Simulation summary

Within LC-ωPBE-D3(BJ)/SMD//B3LYP-D4, the oxidation of the Si-Si linkage in SiF₃-SiH(SiH₃)₂ (a molecular model of silicon) in aqueous media with H₂O₂ as the oxidant (stepwise oxidative pathway, 1 M etchant, 3 added explicit waters) (remark: this method missed its lab check; the change with temperature is unreliable) is found to have a log10(k_Eyring/s⁻¹) per bond at 80 °C with 1 mol/L etchant of -0.2.
Within DLPNO-CCSD(T)/CBS//B3LYP-D4 plus ωB97M-V/SMD solvation, HF₂⁻-induced Si–C bond scission in Si(OH)₃–CH₃ (low-k OSG cluster model) in aqueous solution (microsolvated by 2 extra waters, 1 mol/L etchant, associative route) (remark: this method missed its lab check; the change with temperature is unreliable) is found to have a log10(k_Eyring/s⁻¹) per bond at 80 °C with 1 mol/L etchant of -11.4.
Within r²SCAN-D4/SMD//B3LYP-D4, Al–As bond cleavage in AlCl₂(H₂O)-AsH₂ (a cluster model of AlAs) by OH⁻ in aqueous solution (reactants plus 3 explicit H2O, etchant conc. 1 M, hydrolysis route) (remark: this method missed its lab check; the change with temperature is unreliable; the metal has fewer neighbors than in many solids, so may react far more easily than its film; the metal may hold too few waters; ωB97M-V's barriers on metals are below measured ones) is found to have a log10(k_Eyring/s⁻¹) per bond at 80 °C with 1 mol/L etchant of 7.7.
Si–O bond scission in aqueous Si(OH)₃-OSi(OH)F₂, a molecular model of SiO₂, by H2O with the aid of H₃PO₄ (microsolvated by 3 extra waters, 1 mol/L etchant, associative route) was studied in ωB97M-V/C-PCM//B3LYP-D4 (remark: this method missed its lab check), where its log10(k_Eyring/s⁻¹) per bond at 25 °C with 1 mol/L etchant equals -1.1.
the aqueous cleavage of the Si-H bond of SiH(GeH3)F-H (a cluster model of SiGe) by OH⁻ (3 further explicit waters, etchant at 1 mol/L, associative path) was studied in DLPNO-CCSD(T)/CBS//B3LYP-D4 plus ωB97M-V/SMD solvation (remark: this method missed its lab check; the change with temperature is unreliable; rough, as its top isn't a saddle), where its log10(k_Eyring/s⁻¹) per bond at 80 °C with 1 mol/L etchant equals 5.8.
Within PBE0-D3(BJ)/SMD//B3LYP-D4, the aqueous cleavage of the Si-N bond of Si(NH2)F2-NHSiH3 (a cluster model of silicon nitride) by H3PO4 with H3O⁺ (3 further explicit waters, etchant at 1 mol/L, its parts already together, associative path) (remark: this method missed its lab check; the change with temperature is unreliable; probably overstates the barrier, as another protonated group would leave first; ωB97M-V's Si-N barriers are far below those from measured etch rates) is found to have a log10 of the per-bond transition state theory rate in s⁻¹ at 80 °C with 1 M preformed etchant complex of 5.4 and a log10 of the per-bond transition state theory rate in s⁻¹ at 160 °C with 1 M preformed etchant complex of 7.0.
the aqueous cleavage of the Y-O bond of YF2(H2O)-OY(OH)2(H2O) (a cluster model of Y2O3) by F⁻ (3 further explicit waters, etchant at 1 mol/L, a path on which the metal first binds the new group) was studied in ωB97M-V/C-PCM//B3LYP-D4 (remark: this method missed its lab check; the change with temperature is unreliable; the metal has fewer neighbors than in many solids, so may react far more easily than its film; the metal may hold too few waters; ωB97M-V's barriers on metals are below measured ones; forms with a further bridge, which can be much lower, were left out), where its log10(k_Eyring/s⁻¹) per bond at 80 °C with 1 mol/L etchant equals 4.8.
NH₃-mediated Ti–O bond scission in the TiO₂ model cluster Ti(OH)₃-OTi(OH)₃ in water (pathway with the entering group first bound to the metal, at 1 M etchant with 3 more explicit waters) was studied in PBE0-D3(BJ)/SMD//B3LYP-D4 (remark: this method missed its lab check; B3LYP-D4 and ωB97M-V disagree, so the saddle may be misplaced; the metal has fewer neighbors than in many solids, so may react far more easily than its film; the metal may hold too few waters; ωB97M-V's barriers on metals are below measured ones; forms with a further bridge, which can be much lower, were left out), where its log10(k_Eyring/s⁻¹) per bond at 25 °C with 1 mol/L etchant equals 0.4.